DFT results

Within r²SCAN, a Ga atom (bonded to 5 O at 1.86 to 2.07 Å) in amorphous InGaZnO4 of low density (5.53 g/cm³) (defect-free, quenched sample 5) (remark: such values missed their lab check; a learned potential made the glass) is found to have a C_Q(⁷¹Ga) of -19.1 MHz and an asymmetry η_Q of the quadrupole coupling tensor of 0.41.